Simulation summary

Within optB88-vdW, the Fe_V× defect in rhombohedral Ti2V3Fe [R-3m, #166] (24-atom cell) is found to have a density of states within about 0.4 eV of the Fermi level of 0.943 states/eV per atom.
The Cl_O defect in tetragonal GdSnO [P4/nmm, #129] (1 in 8) was studied in HSE06 hybrid DFT (remark: doubtful), where its net spin moment of the cell equals 56.01 μB.
Within DFT (PBEsol), the (11-20) surface plane of rhombohedral HgInPSe [R3m, #160] (8.4 Å film) is found to have a surface energy of 0.4 J/m2.
The (100) surface of YGa4 [Imma] (6.6 Å film) was studied in r2SCAN+SOC (remark: doubtful: it includes the strain energy of another functional's geometry), where its surface energy equals 0.9 J/m2.